* Y3Cu2Ga7 (space group R-3m), neutral B interstitial, 48-atom cell: r²SCAN+SOC density of states within about 0.4 eV of the Fermi energy 0.304 states/eV per atom